Simulation summary

compound & symmetry & system & method & surface energy [J/m2] \\
\hline
RhH2 & Fm-3m & (111) surface & r²SCAN+rVV10 & 1.08 \\
ThGa$_2$ & #129 & (111) slab & DFT-PBE & 0.88 \\